Computed values

1. α-cristobalite SiO2(101) with a surface NH2 density of 4.9 nm⁻², band of the Si-N stretch of NH2 bonded to Si (mixed with the motion of the slab's own bonds; 7 modes per cell), cell area 1.6 nm²: DFT (PBEsol) (remark: one of several forms of this termination) mean length of the bonds involved in the stretch 1.718 Å